With r²SCAN, we obtain for silicon-site tin next to a silicon vacancy defect (Sn_Si–Vac_Si) in alpha-quartz silica (charge state 0) (remark: such values missed their lab check) a defect-induced change in the 1s binding energy of one oxygen atom 1.2 Å from the center of the defect (initial-state model, relative to the perfect crystal) of 5.00 eV, an O 1s binding energy shift from the defect-free crystal in the initial-state approximation, for one atom 1.9 Å from the defect centre (lower value of 2 site types at this distance) of -0.36 eV, an O 1s BE(defective) − BE(pristine), initial state only, single atom, higher-valued of 2 kinds of site at 1.9 Å from the defect centre of 2.05 eV, a defect-induced change in the 1s binding energy of one oxygen atom 2.0 Å from the center of the defect (initial-state model, relative to the perfect crystal) of 2.34 eV, a defect-induced change in the 1s binding energy of one oxygen atom 2.7 Å from the center of the defect (initial-state model, relative to the perfect crystal) of -0.29 eV and a defect-induced change in the 1s binding energy of one oxygen atom 3.0 Å from the center of the defect (initial-state model, relative to the perfect crystal) of -0.32 eV. Calculations on oxygen-site carbon next to oxygen-site nitrogen (C_O–N_O) in monoclinic hafnium oxide (P2_1/c) (q = +3, 3-fold coordinated O site, host O–Hf bond lengths 2.04–2.14 Å) with r²SCAN (remark: such values missed their lab check) yield a defect-induced change in the 1s binding energy of one oxygen atom 2.5 Å from the center of the defect (initial-state model, relative to the perfect crystal) of 1.12 eV, a defect-induced change in the 1s binding energy of one oxygen atom 2.6 Å from the center of the defect (initial-state model, relative to the perfect crystal) of 0.70 eV, an initial-state O 1s core-level shift (CLS) in binding energy vs. pristine bulk, mean over 2 atoms 2.7 Å from the defect centre of 0.61 eV, a defect-induced change in the 1s binding energy of one oxygen atom 2.8 Å from the center of the defect (initial-state model, relative to the perfect crystal) of 1.16 eV, an O 1s binding energy shift from the defect-free crystal in the initial-state approximation, for one atom 3.2 Å from the defect centre (lower value of 2 site types at this distance) of 0.43 eV and an O 1s BE(defective) − BE(pristine), initial state only, single atom, higher-valued of 2 kinds of site at 3.2 Å from the defect centre of 0.79 eV. Calculations on oxygen-site fluorine next to an aluminum vacancy defect (F_O–Vac_Al) in sapphire (alumina) (charge state -2) with r²SCAN (remark: such values missed their lab check) yield an O 1s binding energy shift from the defect-free crystal in the initial-state approximation, for one atom 1.5 Å from the defect centre (lower value of 2 site types at this distance) of -0.82 eV, an O 1s BE(defective) − BE(pristine), initial state only, single atom, higher-valued of 2 kinds of site at 1.5 Å from the defect centre of -0.73 eV, a defect-induced change in the 1s binding energy of one oxygen atom 2.1 Å from the center of the defect (initial-state model, relative to the perfect crystal) of -0.88 eV, a defect-induced change in the 1s binding energy of one oxygen atom 2.2 Å from the center of the defect (initial-state model, relative to the perfect crystal) of -0.82 eV, an initial-state O 1s core-level shift (CLS) in binding energy vs. pristine bulk, mean over 2 atoms 2.6 Å from the defect centre of -0.87 eV and an initial-state O 1s core-level shift (CLS) in binding energy vs. pristine bulk, mean over 2 atoms 3.1 Å from the defect centre of -1.67 eV. With r²SCAN, we obtain for oxygen-site arsenic (As_O) in bixbyite indium oxide (Ia-3) (charge state +1) (remark: such values missed their lab check) an O 1s BE(defective) − BE(pristine), initial state only, single atom, higher-valued of 2 kinds of site at 3.5 Å from the defect centre of 0.57 eV and a defect-induced change in the 1s binding energy of one oxygen atom 3.9 Å from the center of the defect (initial-state model, relative to the perfect crystal) of 0.82 eV. Calculations on an oxygen vacancy defect (Vac_O) in HZO (HfZrO4) (Pc) (polar orthorhombic polymorph, (001) planes occupied alternately by hafnium and zirconium, defect of net charge 0 at the oxygen position 2.12 to 2.24 Å from 2 Hf and 2.15 to 2.26 Å from 2 Zr) with r²SCAN (remark: such values missed their lab check) yield a defect-induced change in the 1s binding energy of one oxygen atom 3.5 Å from the center of the defect (initial-state model, relative to the perfect crystal) of 0.01 eV, an O 1s binding energy shift from the defect-free crystal in the initial-state approximation, for one atom 3.6 Å from the defect centre (lower value of 2 site types at this distance) of -0.06 eV, an O 1s BE(defective) − BE(pristine), initial state only, single atom, higher-valued of 2 kinds of site at 3.6 Å from the defect centre of 0.00 eV and a defect-induced change in the 1s binding energy of one oxygen atom 3.9 Å from the center of the defect (initial-state model, relative to the perfect crystal) of -0.10 eV. Calculations on a native oxygen interstitial next to a native oxygen interstitial (O_i–O_i) in beta-gallium oxide (C2/m) (charge state -2) with r²SCAN (remark: such values missed their lab check) yield an initial-state O 1s core-level shift (CLS) in binding energy vs. pristine bulk, mean over 2 atoms 4.7 Å from the defect centre of -0.98 eV.